DFT results

| Compound | Case | Functional | Remark | Result |
|---|---|---|---|---|
| otherwise hydrogen-terminated Si(001) 2x1 surface | reaction SiHCl3(g) → SiHCl2* + Cl* (dissociative adsorption) at neighbouring atoms of two dimers in one row (bare Si and bare Si), periodic surface cell, 2.36 nm² | transition-state theory on rev-vdW-DF2//r2SCAN+rVV10 | r2SCAN+rVV10 missed its lab check on barriers | log10(k/s⁻¹) from the adsorbed state at 800 °C 11.4; log10(k/s⁻¹) from the adsorbed state at 1000 °C 11.5 |
| α-quartz SiO2(10-10) with 7.6 vicinal silanols per nm² | etch step (*O)3Si(OH) + HF(g) + HF(g) → (*O)3SiF + HF(g) + H2O(g) (HF replacing OH, with a second HF as the proton's relay), 1.31 nm² cell | transition-state theory on HSE06-D3(BJ)//r2SCAN+rVV10 with a CCSD(T) cluster correction | r2SCAN+rVV10 missed its lab check on barriers; the products lie above the transition state | log10(k/s⁻¹) for barrier crossing from the adsorbed state at 25 °C -6.9; log10(k/s⁻¹) for barrier crossing from the adsorbed state at 250 °C 1.2; log10(k/s⁻¹) for barrier crossing from the adsorbed state at 600 °C 5.5 |
| clean Si$_{0.5}$Ge$_{0.5}$(001)-(2×1) strained to Si (−2.0%) | reaction AsH3(g) → AsH2* + H* (dissociative adsorption) at the two atoms of one dimer (bare Ge and bare Ge), periodic surface cell, 2.36 nm² | transition-state theory on HSE06-D3(BJ)//r2SCAN+rVV10 | r2SCAN+rVV10 missed its lab check on barriers; one random arrangement of the alloy | log10(k/s⁻¹) from the adsorbed state at 800 °C 8.5; log10(k/s⁻¹) from the adsorbed state at 1000 °C 9.2 |